First-principles data

AgZnIn2 (R-3m) by v2-sregTM (remark: doubtful) → mean Fermi velocity 9.387 10⁵ m/s